Simulation summary

| Formula | Space group | System | Method | Remark | Result | measured |
|---|---|---|---|---|---|---|
| Mn2CoNi4 | Imm2 | - | DFT (PBEsol) | doubtful | density of states within about 0.2 eV of the Fermi energy 1.489 states/eV per atom; degree of spin polarisation around E_F -14.90 %; maximum site-projected spin moment 2.391 μB | - |
| V2GaC | P63/mmc | - | r²SCAN+rVV10 | - | density of states within about 0.2 eV of the Fermi energy 0.564 states/eV per atom | - |
| Ba2IrPtS6 | Fm-3m | - | MS0 | doubtful | density of states within about 0.2 eV of the Fermi energy 1.278 states/eV per atom | - |
| TaPt6Sn | P4/mmm | - | DFT (r2SCAN) | - | density of states within about 0.2 eV of the Fermi energy 0.482 states/eV per atom; Voigt–Reuss–Hill shear modulus 71.19 GPa; aggregate Young's modulus Y (VRH) 194.1 GPa; C11 343.3 GPa; C12 193.0 GPa; C13 185.1 GPa | - |
| Ti3Zr3VBi2 | P-62m | lattice fixed to that of Hf3Zr3VBi2 | r²SCAN+SOC | - | density of states within about 0.2 eV of the Fermi energy 1.016 states/eV per atom | - |
| A15 iron | - | - | DFT (PBEsol) | - | density of states within about 0.2 eV of the Fermi energy 1.212 states/eV per atom; degree of spin polarisation around E_F 55.96 %; Voigt–Reuss–Hill shear modulus 93.21 GPa; aggregate Young's modulus Y (VRH) 246.2 GPa; C11 454.3 GPa; C12 116.0 GPa | Fe (α, Im-3m): Young's modulus = 210 GPa (293 K); Fe (α, bcc, Im-3m): shear modulus = 84 GPa |
| NbMo8 | I4/mmm | (001) in-plane biaxial strain of +0.5% | DFT (PBEsol) | - | density of states within about 0.2 eV of the Fermi energy 0.567 states/eV per atom; strain energy E_s 1.290 meV per atom; direction-averaged in-plane stress σ_ip (positive for tension) 2.594 GPa | - |
| MoRuCo | Amm2 | (001) in-plane biaxial strain of -0.5% | DFT (PBEsol) | - | density of states within about 0.2 eV of the Fermi energy 0.965 states/eV per atom; strain energy E_s 1.109 meV per atom; direction-averaged in-plane stress σ_ip (positive for tension) -2.828 GPa | - |